With rev-vdW-DF2, we obtain for molybdenum cluster (6 atoms) on SiO2 (α-cristobalite, (101) surface, 4.9 Si-CH3 per nm²) (most stable configuration found, no reaction with the surface) (remark: the same calculation in r2SCAN+rVV10 missed its lab check; rests on an intact structure that is metastable against reacting with the surface) a binding energy per atom against isolated adatoms (positive if bound) of 3.50 eV, an energy to detach one atom as an isolated adatom of 4.80 eV, an energy per atom relative to the bulk metal of 3.03 eV, a binding energy per atom against free atoms (positive if bound) of 3.73 eV, an energy to split into adsorbed clusters of 4 and 2 atoms of 4.88 eV and an energy to split into adsorbed clusters of 3 and 3 atoms of 6.93 eV.
Calculations on Ag_2 cluster on Si(100)-(2×1) with H on both dimer atoms, one apiece (most stable configuration found, no reaction with the surface) with r2SCAN+rVV10 (remark: this method missed its lab check) yield a binding energy per atom against isolated adatoms (positive if bound) of 0.40 eV, an energy to detach one atom as an isolated adatom of 0.80 eV, an energy per atom relative to the bulk metal of 1.58 eV and a binding energy per atom against free atoms (positive if bound) of 1.60 eV.
Calculations on a 3-atom Ag cluster on bare θ-TaN(0001), ending in Ta (lowest form found, unreacted with the surface) with PBEsol (remark: the same calculation in r2SCAN+rVV10 missed its lab check) yield a binding energy per atom against isolated adatoms (positive if bound) of 0.06 eV, an energy to detach one atom as an isolated adatom of 0.14 eV, an energy per atom relative to the bulk metal of -0.37 eV and a binding energy per atom against free atoms (positive if bound) of 3.46 eV.
With r2SCAN+rVV10, we obtain for a 3-atom Mo cluster on Ru(0001), with a full layer of H in fcc hollows (most stable isomer identified, with any surface reaction) (remark: this method missed its lab check; it reacts with the surface, and a lower structure may well be missing) a binding energy per atom against isolated adatoms (positive if bound) of 1.54 eV, an energy per atom relative to the bulk metal of 0.98 eV and a binding energy per atom against free atoms (positive if bound) of 5.00 eV.
Calculations on Cu_2 on hydroxylated α-Al2O3(0001) (15.3 bridging OH nm⁻²) (most stable configuration found, no reaction with the surface) with r2SCAN+rVV10 (remark: this method missed its lab check) yield a binding energy per atom against isolated adatoms (positive if bound) of 0.84 eV, an energy to detach one atom as an isolated adatom of 1.69 eV, an energy per atom relative to the bulk metal of 2.19 eV and a binding energy per atom against free atoms (positive if bound) of 1.95 eV.
With rev-vdW-DF2, we obtain for a 4-atom Ta cluster on a free monolayer of MoS2, with one top S in 16 missing (lowest form found, unreacted with the surface) (remark: the same calculation in r2SCAN+rVV10 missed its lab check; each separated part has a vacancy of its own; rests on an intact structure that is metastable against reacting with the surface; the flat form isn't level) a binding energy per atom against isolated adatoms (positive if bound) of -0.18 eV, an energy to detach one atom as an isolated adatom of 0.27 eV and an energy to split into adsorbed clusters of 2 and 2 atoms of 0.92 eV.
With RPBE, we obtain for 5-atom Mo cluster on the TiN(111) surface terminated with a monolayer of F substituting for the next N layer (most stable configuration found, no reaction with the surface) (remark: the same calculation in r2SCAN+rVV10 missed its lab check; rests on an intact structure that is metastable against reacting with the surface; an idealized termination) a binding energy per atom against isolated adatoms (positive if bound) of 2.73 eV, an energy per atom relative to the bulk metal of 2.91 eV, a binding energy per atom against free atoms (positive if bound) of 2.74 eV and an energy to split into adsorbed clusters of 3 and 2 atoms of 4.01 eV.
Calculations on Cu_4/TaC(100) (clean surface) (most stable configuration found, no reaction with the surface) with PBEsol (remark: the same calculation in r2SCAN+rVV10 missed its lab check) yield a binding energy per atom against isolated adatoms (positive if bound) of 0.72 eV, an energy to detach one atom as an isolated adatom of 0.94 eV, an energy per atom relative to the bulk metal of 0.74 eV, a binding energy per atom against free atoms (positive if bound) of 3.33 eV and an energy to split into adsorbed clusters of 2 and 2 atoms of 0.75 eV.
Calculations on a 2-atom Cu cluster on bare Si0.5Ge0.5(100), with buckled dimers (p(2×2)) (most stable configuration found, no reaction with the surface) with r2SCAN+rVV10 (remark: this method missed its lab check) yield a binding energy per atom against isolated adatoms (positive if bound) of 0.27 eV, an energy to detach one atom as an isolated adatom of 0.53 eV, an energy per atom relative to the bulk metal of 0.79 eV and a binding energy per atom against free atoms (positive if bound) of 3.34 eV.
With HSE06+D3(BJ)//r2SCAN+rVV10, we obtain for a 2-atom zinc nucleus on the surface of monolayer WSe2 (most stable configuration found, no reaction with the surface) (remark: the same calculation in r2SCAN+rVV10 missed its lab check; the program warned about an electronic state) a binding energy per atom against isolated adatoms (positive if bound) of -0.06 eV, an energy to detach one atom as an isolated adatom of -0.12 eV and a binding energy per atom against free atoms (positive if bound) of 0.37 eV.
With PBEsol, we obtain for a 5-atom Co cluster on monolayer MoSe2 (lowest form found, unreacted with the surface) (remark: the same calculation in r2SCAN+rVV10 missed its lab check; rests on an intact structure that is metastable against reacting with the surface) a binding energy per atom against isolated adatoms (positive if bound) of 0.69 eV, an energy to detach one atom as an isolated adatom of 0.96 eV, an energy per atom relative to the bulk metal of 2.19 eV, a binding energy per atom against free atoms (positive if bound) of 3.63 eV and an energy to split into adsorbed clusters of 3 and 2 atoms of 1.58 eV.
With RPBE, we obtain for Al6 cluster on Mo(110) (most stable configuration found, no reaction with the surface) (remark: the same calculation in r2SCAN+rVV10 missed its lab check) a binding energy per atom against isolated adatoms (positive if bound) of 0.30 eV, an energy to detach one atom as an isolated adatom of 0.37 eV, an energy per atom relative to the bulk metal of -0.68 eV, a binding energy per atom against free atoms (positive if bound) of 3.84 eV, an energy to split into adsorbed clusters of 4 and 2 atoms of 0.36 eV and an energy to split into adsorbed clusters of 3 and 3 atoms of 0.51 eV.
With r2SCAN+rVV10, we obtain for Ir2 cluster on Ta(110) (most stable configuration found, no reaction with the surface) (remark: this method missed its lab check) a binding energy per atom against isolated adatoms (positive if bound) of -0.18 eV, an energy to detach one atom as an isolated adatom of -0.36 eV, an energy per atom relative to the bulk metal of -0.67 eV and a binding energy per atom against free atoms (positive if bound) of 8.25 eV.
With PBEsol, we obtain for Cu5 cluster on W(110) (most stable configuration found, no reaction with the surface) (remark: the same calculation in r2SCAN+rVV10 missed its lab check) a binding energy per atom against isolated adatoms (positive if bound) of 0.24 eV, an energy to detach one atom as an isolated adatom of 0.32 eV, an energy per atom relative to the bulk metal of -0.04 eV, a binding energy per atom against free atoms (positive if bound) of 4.11 eV and an energy to split into adsorbed clusters of 3 and 2 atoms of 0.48 eV.
Calculations on an adsorbed W4 cluster on the basal plane of monolayer 1T-HfS2 (most stable configuration found, no reaction with the surface) with r2SCAN+rVV10 (remark: this method missed its lab check; rests on an intact structure that is metastable against reacting with the surface) yield a binding energy per atom against isolated adatoms (positive if bound) of 0.57 eV, an energy to detach one atom as an isolated adatom of 1.52 eV, an energy per atom relative to the bulk metal of 3.45 eV, a binding energy per atom against free atoms (positive if bound) of 4.90 eV and an energy to split into adsorbed clusters of 2 and 2 atoms of 3.78 eV.
With rev-vdW-DF2, we obtain for Ru_2/MgO(100) (clean surface) (most stable configuration found, no reaction with the surface) (remark: the same calculation in r2SCAN+rVV10 missed its lab check) a binding energy per atom against isolated adatoms (positive if bound) of 1.43 eV, an energy to detach one atom as an isolated adatom of 2.87 eV, an energy per atom relative to the bulk metal of 4.29 eV and a binding energy per atom against free atoms (positive if bound) of 2.87 eV.
Calculations on a 2-atom Pd cluster on a single sheet of h-BN (most stable configuration found, no reaction with the surface) with HSE06+D3(BJ)//r2SCAN+rVV10 (remark: the same calculation in r2SCAN+rVV10 missed its lab check) yield a binding energy per atom against isolated adatoms (positive if bound) of 0.17 eV, an energy to detach one atom as an isolated adatom of 0.35 eV and a binding energy per atom against free atoms (positive if bound) of 1.15 eV.